compound	case	method	remark	result
O vacancy near the interface of HfO2/SiO2 on Si(001) (model 2)	0.5 Å into the Si from interface 1, the upper (001) face of Si against SiO2, total charge 0, reaction: Si-Si + H2O → Si-OH + H-Si	RPBE	one path at one site in one model; not checked against measurements	EIS relative to neutral site + H2O(g) -0.01 eV; energy at the top of the minimum-energy path relative to the unreacted neutral site and isolated H2O 1.55 eV; EFS − E(site⁰) − E(H2O, gas) 0.12 eV
a-Ga-Zn-O (cation ratio Ga:Zn = 1:1)	Ga atom (bonded to 4 O; 3.84 Å from the defect) at an O vacancy holding one H (charge +1; as H on metal; the missing O was bonded to 2 Ga and 1 Zn; nearest metals Ga at 1.8 Å, Zn at 2.0 Å, Ga at 3.1 Å, Ga at 3.5 Å and Zn at 3.6 Å)	r2SCAN	such values missed their lab check; a learned potential made the glass	⁷¹Ga quadrupolar coupling constant C_Q 17.4 MHz; EFG tensor asymmetry 0.17
the gas-phase dissociative electron attachment e⁻ + NbCl5(AsH3) → NbCl4(AsH3) + Cl⁻	-	CCSD(T)//ωB97X-D3(BJ)	not checked against measurements	reaction threshold energy from thermochemistry at 0 K -0.60 eV
the gas-phase dissociative ionization e⁻ + Si(OMe)3(Me-amd) → Si(OMe)2(Me-amd) + OCH3⁺ (rearranged) + 2 e⁻	Me-amd: N,N'-dimethylacetamidinato	PBE0-D3(BJ)//ωB97X-D3(BJ)	not checked against measurements	reaction threshold energy from thermochemistry at 0 K 11.77 eV